According to PET-MAD-S 1.6 (machine-learned potential), Zr6InBi [Pm-3] has a VRH shear modulus G of 48.94 GPa, a Young's modulus (Voigt–Reuss–Hill average) of 124.8 GPa, a C11 of 171.6 GPa, a C12 of 52.71 GPa, a C44 of 42.96 GPa and a Voigt-Reuss-Hill Poisson ratio ν_VRH of 0.275.
According to MACE-MPA-0 (machine-learned potential), Ag4Zn2Sn2SOTe6 [Cm] has a VRH shear modulus G of 11.70 GPa, a Young's modulus (Voigt–Reuss–Hill average) of 31.91 GPa, a Voigt-Reuss-Hill Poisson ratio ν_VRH of 0.364, a longitudinal wave velocity of the polycrystalline aggregate of 3.070 km s⁻¹, an aggregate shear-wave velocity VS of 1.421 km s⁻¹ and a Debye temperature ΘD from the average sound velocity of 155.3 K.
According to PET-MAD-S 1.6+D3(BJ) (machine-learned potential), tetragonal CsKTl2Se4 [No. 79] has a VRH shear modulus G of 12.02 GPa, a Young's modulus (Voigt–Reuss–Hill average) of 30.51 GPa, a highest zone-center phonon frequency of the computed cell of 196.3 1/cm, a relative energy vs. the I422 ordering with 100% heteroatomic pairs of -3.438 meV atom⁻¹, a Voigt-Reuss-Hill Poisson ratio ν_VRH of 0.270 and a longitudinal wave velocity of the polycrystalline aggregate of 2.534 km s⁻¹.
At the MACE-MPA-0 (machine-learned potential) level, cubic titanium phosphide [No. 225] shows a VRH shear modulus G of 89.43 GPa, a Young's modulus (Voigt–Reuss–Hill average) of 212.5 GPa, a C11 of 308.1 GPa, a C12 of 16.22 GPa, a C44 of 63.71 GPa and a Voigt-Reuss-Hill Poisson ratio ν_VRH of 0.188.
At the PET-OMat-S (machine-learned potential) level, rhombohedral CuInSn [No. 166] shows a VRH shear modulus G of 21.17 GPa, a Young's modulus (Voigt–Reuss–Hill average) of 56.37 GPa, a C11 of 81.40 GPa, a C12 of 42.58 GPa, a C13 of 42.69 GPa and a C33 of 82.47 GPa.
According to PET-OMAD-S (machine-learned potential), tetragonal MgZnSiAl2 [No. 107] has a VRH shear modulus G of 18.05 GPa, a Young's modulus (Voigt–Reuss–Hill average) of 49.73 GPa, a C11 of 83.72 GPa, a C12 of 59.33 GPa, a C13 of 48.87 GPa and a C33 of 139.0 GPa.
According to PET-MAD-S 1.6 (machine-learned potential), CaMg5Se6 [C2/m] has a VRH shear modulus G of 41.71 GPa, a Young's modulus (Voigt–Reuss–Hill average) of 102.4 GPa, a Voigt-Reuss-Hill Poisson ratio ν_VRH of 0.227, a longitudinal wave velocity of the polycrystalline aggregate of 5.369 km s⁻¹, an aggregate shear-wave velocity VS of 3.191 km s⁻¹ and a Debye temperature ΘD from the average sound velocity of 378.5 K.
According to PET-OMAD-S (machine-learned potential), MgScS2 [R-3m] has a VRH shear modulus G of 49.82 GPa, a Young's modulus (Voigt–Reuss–Hill average) of 125.6 GPa, a C11 of 147.1 GPa, a C12 of 52.32 GPa, a C13 of 61.14 GPa and a C33 of 145.1 GPa.
At the SevenNet-l3i5 (machine-learned potential) level, tetragonal CaRhC [No. 131] (remark: doubtful: it relaxed to a cell whose proportions differ from the given one's by over 8%) shows a VRH shear modulus G of 45.11 GPa, a Young's modulus (Voigt–Reuss–Hill average) of 116.4 GPa, a C11 of 349.6 GPa, a C12 of 57.39 GPa, a C13 of 53.96 GPa and a C33 of 64.30 GPa.
At the SevenNet-l3i5 (machine-learned potential) level, V6AgSe8 [R-3] shows a VRH shear modulus G of 18.11 GPa, a Young's modulus (Voigt–Reuss–Hill average) of 49.52 GPa, a C11 of 76.81 GPa, a C12 of 43.87 GPa, a C13 of 47.50 GPa and a C33 of 156.9 GPa.
At the PBEsol level, monoclinic Be2Ge2P3Sb [No. 5] (with the lattice vectors of Be2Ge2P3As) shows a VRH shear modulus G of 59.83 GPa, a Young's modulus (Voigt–Reuss–Hill average) of 150.0 GPa, a Voigt-Reuss-Hill Poisson ratio ν_VRH of 0.254, a longitudinal wave velocity of the polycrystalline aggregate of 6.416 km s⁻¹ and an aggregate shear-wave velocity VS of 3.686 km s⁻¹.
According to PET-MAD-S 1.6 (machine-learned potential), hexagonal Nb4InGaC2 [No. 187] has a VRH shear modulus G of 85.57 GPa, a Young's modulus (Voigt–Reuss–Hill average) of 215.4 GPa, a C11 of 245.9 GPa, a C12 of 86.03 GPa, a C13 of 103.7 GPa and a C33 of 262.9 GPa.
At the SevenNet-l3i5 (machine-learned potential) level, orthorhombic Na2BrI [No. 74] shows a VRH shear modulus G of 8.38 GPa, a Young's modulus (Voigt–Reuss–Hill average) of 21.52 GPa, a Voigt-Reuss-Hill Poisson ratio ν_VRH of 0.284, a longitudinal wave velocity of the polycrystalline aggregate of 2.880 km s⁻¹, an aggregate shear-wave velocity VS of 1.581 km s⁻¹ and a Debye temperature ΘD from the average sound velocity of 166.5 K.
At the PET-OMat-S (machine-learned potential) level, tetragonal V8Ir [No. 139] shows a VRH shear modulus G of 59.68 GPa, a Young's modulus (Voigt–Reuss–Hill average) of 162.6 GPa, a C11 of 305.2 GPa, a C12 of 137.6 GPa, a C13 of 146.9 GPa and a C33 of 296.2 GPa.
According to SevenNet-0 (machine-learned potential), rhombohedral CoBiO [No. 166] has a VRH shear modulus G of 5.35 GPa, a Young's modulus (Voigt–Reuss–Hill average) of 15.20 GPa, a C11 of 77.89 GPa, a C12 of 70.86 GPa, a C13 of 9.48 GPa and a C33 of 27.76 GPa.
At the SevenNet-0 (machine-learned potential) level, tetragonal SrCaCu2F8 [No. 97] shows a VRH shear modulus G of 27.55 GPa, a Young's modulus (Voigt–Reuss–Hill average) of 72.93 GPa, a C11 of 98.17 GPa, a C12 of 52.82 GPa, a C13 of 49.27 GPa and a C33 of 124.4 GPa.
According to MACE-MPA-0 (machine-learned potential), In3IrO6 [R-3] has a VRH shear modulus G of 45.65 GPa, a Young's modulus (Voigt–Reuss–Hill average) of 123.2 GPa, a C11 of 203.7 GPa, a C12 of 100.7 GPa, a C13 of 110.3 GPa and a C33 of 177.4 GPa.
According to MACE-MPA-0 (machine-learned potential), ZrNbZn6 [Amm2] has a VRH shear modulus G of 75.85 GPa, a Young's modulus (Voigt–Reuss–Hill average) of 193.3 GPa, a highest zone-center phonon frequency of the computed cell of 220.5 1/cm, a total energy with respect to the P4/mmm-ordered phase of 0.216 meV atom⁻¹, a Voigt-Reuss-Hill Poisson ratio ν_VRH of 0.274 and a longitudinal wave velocity of the polycrystalline aggregate of 5.718 km s⁻¹.
According to PET-MAD-S 1.6 (machine-learned potential), orthorhombic TaTi3SiC2 [No. 63] has a VRH shear modulus G of 116.1 GPa, a Young's modulus (Voigt–Reuss–Hill average) of 289.1 GPa, a Voigt-Reuss-Hill Poisson ratio ν_VRH of 0.245, a longitudinal wave velocity of the polycrystalline aggregate of 7.020 km s⁻¹, an aggregate shear-wave velocity VS of 4.079 km s⁻¹ and a Debye temperature ΘD from the average sound velocity of 575.9 K.
At the PET-OMat-S (machine-learned potential) level, WCrPd6 [Pmm2] shows a VRH shear modulus G of 70.41 GPa, a Young's modulus (Voigt–Reuss–Hill average) of 186.8 GPa, a highest zone-center phonon frequency of the computed cell of 224.9 1/cm, a Voigt-Reuss-Hill Poisson ratio ν_VRH of 0.326, a longitudinal wave velocity of the polycrystalline aggregate of 4.716 km s⁻¹ and an aggregate shear-wave velocity VS of 2.396 km s⁻¹.
According to MACE-MPA-0 (machine-learned potential), tetragonal La3SnC2 [No. 139] has a VRH shear modulus G of 24.96 GPa, a Young's modulus (Voigt–Reuss–Hill average) of 66.07 GPa, a C11 of 119.6 GPa, a C12 of 95.14 GPa, a C13 of 20.71 GPa and a C33 of 86.85 GPa.
According to MACE-MPA-0 (machine-learned potential), tetragonal Mn7CuO8 [No. 123] (remark: not the ground state) has a VRH shear modulus G of 41.30 GPa, a Young's modulus (Voigt–Reuss–Hill average) of 113.5 GPa, a C11 of 190.7 GPa, a C12 of 144.5 GPa, a C13 of 139.7 GPa and a C33 of 150.8 GPa.
According to PET-OMat-S (machine-learned potential), tetragonal Fe2CrCSn [No. 123] has a VRH shear modulus G of 88.91 GPa, a Young's modulus (Voigt–Reuss–Hill average) of 217.4 GPa, a C11 of 260.7 GPa, a C12 of 20.45 GPa, a C13 of 73.58 GPa and a C33 of 347.0 GPa.
At the PBEsol level, tetragonal Ba3AsClBr2 [No. 123] (with the lattice vectors of Sr3AsClBr2) shows a VRH shear modulus G of 18.88 GPa, a Young's modulus (Voigt–Reuss–Hill average) of 51.05 GPa, a C11 of 144.4 GPa, a C12 of 15.79 GPa and a C13 of 14.11 GPa.
According to r²SCAN, monoclinic K2Li2HfS4 [No. 12] has a VRH shear modulus G of 26.16 GPa, a Young's modulus (Voigt–Reuss–Hill average) of 64.69 GPa, a Voigt-Reuss-Hill Poisson ratio ν_VRH of 0.237, a longitudinal wave velocity of the polycrystalline aggregate of 4.690 km s⁻¹ and an aggregate shear-wave velocity VS of 2.755 km s⁻¹.
At the r²SCAN level, monoclinic CuHgTlTe3 [No. 8] shows a VRH shear modulus G of 16.32 GPa, a Young's modulus (Voigt–Reuss–Hill average) of 43.35 GPa, a Voigt-Reuss-Hill Poisson ratio ν_VRH of 0.328, a longitudinal wave velocity of the polycrystalline aggregate of 2.977 km s⁻¹, an aggregate shear-wave velocity VS of 1.506 km s⁻¹ and a Debye temperature ΘD from the average sound velocity of 157.1 K.
At the PET-MAD-S 1.6 (machine-learned potential) level, Sc2PtCu2 [I4/mmm] shows a VRH shear modulus G of 45.37 GPa, a Young's modulus (Voigt–Reuss–Hill average) of 120.1 GPa, a C11 of 143.3 GPa, a C12 of 104.1 GPa, a C13 of 87.43 GPa and a C33 of 176.7 GPa.
According to PET-OMat-S (machine-learned potential), trigonal CaZrSeO6 [No. 149] has a VRH shear modulus G of 46.08 GPa, a Young's modulus (Voigt–Reuss–Hill average) of 119.2 GPa, a C11 of 224.7 GPa, a C12 of 110.5 GPa, a C13 of 44.27 GPa and a C33 of 108.2 GPa.
At the MACE-MPA-0 (machine-learned potential) level, Sc3ZnS [Cmcm] shows a VRH shear modulus G of 35.85 GPa, a Young's modulus (Voigt–Reuss–Hill average) of 92.52 GPa, a Voigt-Reuss-Hill Poisson ratio ν_VRH of 0.290, a longitudinal wave velocity of the polycrystalline aggregate of 5.657 km s⁻¹, an aggregate shear-wave velocity VS of 3.075 km s⁻¹ and a Debye temperature ΘD from the average sound velocity of 374.1 K.
According to PET-OMat-S (machine-learned potential), orthorhombic Cs2TiBr4I2 [No. 71] has a VRH shear modulus G of 3.93 GPa, a Young's modulus (Voigt–Reuss–Hill average) of 9.86 GPa, a Voigt-Reuss-Hill Poisson ratio ν_VRH of 0.254, a longitudinal wave velocity of the polycrystalline aggregate of 1.727 km s⁻¹, an aggregate shear-wave velocity VS of 0.992 km s⁻¹ and a Debye temperature ΘD from the average sound velocity of 95.16 K.
At the PBEsol level, tetragonal Cs5CuO2Te [No. 123] shows a VRH shear modulus G of 7.27 GPa, a Young's modulus (Voigt–Reuss–Hill average) of 19.48 GPa, a C11 of 35.16 GPa, a C12 of 9.30 GPa and a C13 of 14.06 GPa.
At the r²SCAN level, rhombohedral CoSnBr6 [No. 148] shows a VRH shear modulus G of 17.80 GPa, a Young's modulus (Voigt–Reuss–Hill average) of 44.15 GPa, a C11 of 44.51 GPa, a C12 of 12.39 GPa, a C13 of 20.85 GPa and a C33 of 66.04 GPa.